According to r²SCAN+rVV10, an orthorhombic Sc$_{2}$TeS$_{2}$(010) slab in Immm, orthorhombic (Sc$_{2}$TeS$_{2}$ termination above Sc$_{2}$TeS$_{2}$) has an outward relaxation of surface Sc atoms relative to the slab center of -0.14 angstrom, an outward relaxation of surface Te atoms relative to the slab center of 0.56 angstrom and an outward relaxation of surface S atoms relative to the slab center of 0.04 angstrom.
According to r²SCAN, a monoclinic Pb$_{2}$NbO$_{2}$(SeO$_{3}$)$_{2}$Cl(100) slab in P2$_{1}$, monoclinic (O termination above Se) has an outward relaxation of surface O atoms relative to the slab center of -0.41 angstrom.
According to r²SCAN, a monoclinic GaVO$_{4}$(20$\bar{1}$) slab in C2/m, monoclinic (O termination above V and O) has an outward relaxation of surface O atoms relative to the slab center of 0.16 angstrom.
According to r²SCAN+rVV10, a monoclinic Ba$_{2}$SnTe$_{2}$S$_{2}$(001) slab in P2$_{1}$/m, monoclinic (Ba termination above Te) has an outward relaxation of surface Ba atoms relative to the slab center of -0.35 angstrom.
According to r²SCAN, the (100) surface of rock-salt YS in Fm-3m (ending in YS over YS) has an outward relaxation of surface Y atoms relative to the slab center of -0.20 angstrom and an outward relaxation of surface S atoms relative to the slab center of 0.17 angstrom.
According to r²SCAN+rVV10, an orthorhombic BaTm$_{2}$S$_{4}$(001) slab in Pnma, orthorhombic (S termination above BaS) has an outward relaxation of surface S atoms relative to the slab center of -0.09 angstrom.
At the r²SCAN+rVV10 level, a triclinic ordered GeSe$_{0.875}$S$_{0.125}$(001) slab in P$\bar{1}$, triclinic (4 Ge termination above 4 Se) shows an outward relaxation of surface Ge atoms relative to the slab center of -0.04 angstrom.
According to r²SCAN+U, a triclinic Sr$_{2}$Cr$_{3}$O$_{8}$(010) slab in P$\bar{1}$, triclinic (O termination above O and Sr) has an outward relaxation of surface O atoms relative to the slab center of -0.32 angstrom.
According to r²SCAN, the (110) surface of B2 NiAl in Pm-3m (ending in NiAl over NiAl) has an outward relaxation of surface Ni atoms relative to the slab center of -0.11 angstrom and an outward relaxation of surface Al atoms relative to the slab center of 0.07 angstrom.
At the r²SCAN level, a tetragonal Mg$_{2}$FeIr$_{5}$B$_{2}$(110) slab in P4/mbm, tetragonal (a half layer of Fe termination above MgIr$_{2}$) shows an outward relaxation of surface Fe atoms relative to the slab center of -0.10 angstrom.
According to r²SCAN, an orthorhombic TmPdGa$_{2}$(110) slab in Cmcm, orthorhombic (Tm termination above Pd) has an outward relaxation of surface Tm atoms relative to the slab center of -0.28 angstrom.
According to r²SCAN, the (110) surface of Ag8SnSe6 in Pmn21 (ending in Se over Ag, Ag and Ag) has an outward relaxation of surface Se atoms relative to the slab center of -0.13 angstrom.
At the r²SCAN level, a tetragonal Ag$_{4}$SiO$_{4}$(111) slab in P4$_{2}$/n, tetragonal (O termination above Ag) shows an outward relaxation of surface O atoms relative to the slab center of -0.24 angstrom.
At the r²SCAN level, a monoclinic Ag$_{3}$O$_{4}$(11$\bar{1}$) slab in P2$_{1}$/c, monoclinic (O (out of AgO) termination above Ag (out of AgO) and O) shows an outward relaxation of surface O atoms relative to the slab center of -0.22 angstrom.
According to r²SCAN+rVV10, a monoclinic SrLaBi$_{2}$S$_{6}$(001) slab in P2$_{1}$/c, monoclinic (Bi (out of BiS) termination above S, S (out of BiS) and Sr) has an outward relaxation of surface Bi atoms relative to the slab center of 0.06 angstrom.
According to r²SCAN, the (110) surface of Ag3PS4 in Pmn21 (ending in Ag over AgS2) has an outward relaxation of surface Ag atoms relative to the slab center of -0.72 angstrom.
At the r²SCAN+rVV10 level, a tetragonal Ba$_{3}$GeO(101) slab in I4/mcm, tetragonal (a half layer of BaGe termination above Ba) shows an outward relaxation of surface Ba atoms relative to the slab center of -0.41 angstrom and an outward relaxation of surface Ge atoms relative to the slab center of -0.50 angstrom.
At the r²SCAN+U level, a triclinic ZnNi$_{9}$O$_{10}$(10$\bar{1}$) slab in P$\bar{1}$, triclinic (2 O (out of Ni$_{2}$O$_{2}$) termination above 2 Ni (out of Ni$_{2}$O$_{2}$), Ni$_{2}$O$_{2}$ and ZnNiO$_{2}$) shows an outward relaxation of surface O atoms relative to the slab center of -0.15 angstrom.
According to r²SCAN+rVV10, the (10-11) surface of RbLuS2 in R-3m (ending in half a plane of Rb over S) has an outward relaxation of surface Rb atoms relative to the slab center of 0.33 angstrom.
At the r²SCAN level, the Ag2Pd(NO2)4(001) surface in No. 14 (top layer O (out of AgN2O), then O, AgN2 (out of AgN2O) and 3 O) shows an outward relaxation of surface O atoms relative to the slab center of -0.01 angstrom.
At the r²SCAN level, the (101) surface of Ag6GeO4(SO4) in I41/amd (ending in half a plane of Ag2O2 over 2 O) shows an outward relaxation of surface Ag atoms relative to the slab center of -0.70 angstrom and an outward relaxation of surface O atoms relative to the slab center of 0.19 angstrom.
At the r²SCAN level, an orthorhombic LuGa$_{2}$(103) slab in Imma, orthorhombic (Lu termination above 2 Ga) shows an outward relaxation of surface Lu atoms relative to the slab center of -0.32 angstrom.
According to r²SCAN, a tetragonal SrCu$_{2}$O$_{2}$(001) slab in I4$_{1}$/amd, tetragonal (a half layer of SrO$_{2}$ termination above 2 Cu) has an outward relaxation of surface Sr atoms relative to the slab center of 0.09 angstrom and an outward relaxation of surface O atoms relative to the slab center of -0.12 angstrom.
According to r²SCAN, a rhombohedral SrGa$_{3}$(BO$_{3}$)$_{4}$(01$\bar{1}$2) slab in R32, rhombohedral (GaB termination above 2 O) has an outward relaxation of surface B atoms relative to the slab center of 0.11 angstrom and an outward relaxation of surface Ga atoms relative to the slab center of -0.28 angstrom.